[binary-encounter-Bethe (BEB) theory on Hartree-Fock orbitals with an ωB97M-V threshold] gaseous Ru(acac), name: (acetylacetonato)ruthenium (remark: not checked against measurements; Hartree-Fock's electronic state may differ from DFT's; a ground state's spin is unsure): total electron-impact ionization cross section at 8 eV = 0.155 Å², total electron-impact ionization cross section at 10 eV = 0.950 Å², total electron-impact ionization cross section at 12 eV = 2.11 Å², total electron-impact ionization cross section at 15 eV = 4.01 Å², total electron-impact ionization cross section at 20 eV = 8.05 Å², total electron-impact ionization cross section at 30 eV = 14.1 Å²
[binary-encounter-Bethe (BEB) theory on Hartree-Fock orbitals with an ωB97M-V threshold] gaseous Mo(Me-amd), name: (N,N'-dimethylacetamidinato)molybdenum (remark: not checked against measurements; Hartree-Fock's electronic state may differ from DFT's): total electron-impact ionization cross section at 8 eV = 0.902 Å², total electron-impact ionization cross section at 10 eV = 1.79 Å², total electron-impact ionization cross section at 12 eV = 2.90 Å², total electron-impact ionization cross section at 15 eV = 4.84 Å², total electron-impact ionization cross section at 20 eV = 8.72 Å², total electron-impact ionization cross section at 30 eV = 14.3 Å²
[binary-encounter-Bethe (BEB) theory on Hartree-Fock orbitals with an ωB97M-V threshold] gaseous ZnMe(CH2Ph), name: (benzyl)(methyl)zinc (remark: not checked against measurements): total electron-impact ionization cross section at 8 eV = 0.0111 Å², total electron-impact ionization cross section at 10 eV = 0.669 Å², total electron-impact ionization cross section at 12 eV = 1.68 Å², total electron-impact ionization cross section at 15 eV = 3.76 Å², total electron-impact ionization cross section at 20 eV = 8.15 Å², total electron-impact ionization cross section at 30 eV = 14.5 Å²
[binary-encounter-Bethe (BEB) theory on Hartree-Fock orbitals with an ωB97M-V threshold] gaseous TeMe(NHMe), name: methyl(methylamido)tellurium (remark: not checked against measurements): total electron-impact ionization cross section at 8 eV = 0.00687 Å², total electron-impact ionization cross section at 10 eV = 0.740 Å², total electron-impact ionization cross section at 12 eV = 1.72 Å², total electron-impact ionization cross section at 15 eV = 3.25 Å², total electron-impact ionization cross section at 20 eV = 6.11 Å², total electron-impact ionization cross section at 30 eV = 10.0 Å²
[binary-encounter-Bethe (BEB) theory on Hartree-Fock orbitals with an ωB97M-V threshold] gaseous Nb(NtBu)(NEt2)2, name: (tert-butylimido)bis(diethylamido)niobium (remark: not checked against measurements; Hartree-Fock's electronic state may differ from DFT's): total electron-impact ionization cross section at 8 eV = 0.412 Å², total electron-impact ionization cross section at 10 eV = 1.09 Å², total electron-impact ionization cross section at 12 eV = 2.44 Å², total electron-impact ionization cross section at 15 eV = 5.91 Å², total electron-impact ionization cross section at 20 eV = 15.0 Å², total electron-impact ionization cross section at 30 eV = 28.8 Å²
[binary-encounter-Bethe (BEB) theory on Hartree-Fock orbitals with an ωB97M-V threshold] gaseous Hf(EtCp)(NMe2), name: (dimethylamido)(ethylcyclopentadienyl)hafnium (remark: not checked against measurements; Hartree-Fock's electronic state may differ from DFT's; spin-contaminated): total electron-impact ionization cross section at 8 eV = 1.13 Å², total electron-impact ionization cross section at 10 eV = 2.64 Å², total electron-impact ionization cross section at 12 eV = 4.43 Å², total electron-impact ionization cross section at 15 eV = 7.24 Å², total electron-impact ionization cross section at 20 eV = 13.2 Å², total electron-impact ionization cross section at 30 eV = 21.7 Å²
[binary-encounter-Bethe (BEB) theory on Hartree-Fock orbitals with an ωB97M-V threshold] gaseous Mg(OMe), name: methoxomagnesium (remark: not checked against measurements): total electron-impact ionization cross section at 8 eV = 0.199 Å², total electron-impact ionization cross section at 10 eV = 0.783 Å², total electron-impact ionization cross section at 12 eV = 1.48 Å², total electron-impact ionization cross section at 15 eV = 2.47 Å², total electron-impact ionization cross section at 20 eV = 4.10 Å², total electron-impact ionization cross section at 30 eV = 6.12 Å²
[binary-encounter-Bethe (BEB) theory on Hartree-Fock orbitals with an ωB97M-V threshold] gaseous Si(NsBu2), name: (di-sec-butylamido)silicon (remark: not checked against measurements): total electron-impact ionization cross section at 8 eV = 0.788 Å², total electron-impact ionization cross section at 10 eV = 1.44 Å², total electron-impact ionization cross section at 12 eV = 2.39 Å², total electron-impact ionization cross section at 15 eV = 4.64 Å², total electron-impact ionization cross section at 20 eV = 10.3 Å², total electron-impact ionization cross section at 30 eV = 18.7 Å²
[binary-encounter-Bethe (BEB) theory on Hartree-Fock orbitals with an ωB97M-V threshold] gaseous InMe2(NHMe), name: dimethyl(methylamido)indium (remark: not checked against measurements): total electron-impact ionization cross section at 8 eV = 0.00407 Å², total electron-impact ionization cross section at 10 eV = 0.404 Å², total electron-impact ionization cross section at 12 eV = 1.15 Å², total electron-impact ionization cross section at 15 eV = 2.50 Å², total electron-impact ionization cross section at 20 eV = 5.95 Å², total electron-impact ionization cross section at 30 eV = 10.7 Å²
[binary-encounter-Bethe (BEB) theory on Hartree-Fock orbitals with an ωB97M-V threshold] gaseous Zr(NH2)2, name: diamidozirconium (remark: not checked against measurements; its ionization threshold is unsure; Hartree-Fock's electronic state may differ from DFT's; a ground state's spin is unsure; spin-contaminated): total electron-impact ionization cross section at 8 eV = 0.797 Å², total electron-impact ionization cross section at 10 eV = 1.69 Å², total electron-impact ionization cross section at 12 eV = 2.65 Å², total electron-impact ionization cross section at 15 eV = 4.07 Å², total electron-impact ionization cross section at 20 eV = 6.23 Å², total electron-impact ionization cross section at 30 eV = 8.83 Å²
[binary-encounter-Bethe (BEB) theory on Hartree-Fock orbitals with an ωB97M-V threshold] gaseous InH2(NH3), name: amminedihydridoindium (remark: not checked against measurements): total electron-impact ionization cross section at 8 eV = 0.432 Å², total electron-impact ionization cross section at 10 eV = 0.975 Å², total electron-impact ionization cross section at 12 eV = 1.70 Å², total electron-impact ionization cross section at 15 eV = 2.86 Å², total electron-impact ionization cross section at 20 eV = 4.47 Å², total electron-impact ionization cross section at 30 eV = 6.59 Å²
[binary-encounter-Bethe (BEB) theory on Hartree-Fock orbitals with an ωB97M-V threshold] gaseous Ga(NMe2)3, name: tris(dimethylamido)gallium (remark: not checked against measurements): total electron-impact ionization cross section at 8 eV = 0.104 Å², total electron-impact ionization cross section at 10 eV = 0.941 Å², total electron-impact ionization cross section at 12 eV = 1.94 Å², total electron-impact ionization cross section at 15 eV = 3.98 Å², total electron-impact ionization cross section at 20 eV = 9.30 Å², total electron-impact ionization cross section at 30 eV = 17.5 Å²